## BiSnAu2 [Pmma, orthorhombic]
DFT-PBEsol results
energy relative to the Pmmn order: 22.80 meV/atom

## BiAu2In [Pmma, orthorhombic]
PET-OMat-S (machine-learned potential) results
energy relative to the Pmmn order: 14.07 meV/atom

## ordered Rb0.5K0.5C [Pmm2, orthorhombic]
DFT-HSE06 results
energy relative to the Pmmn order: 33.16 meV/atom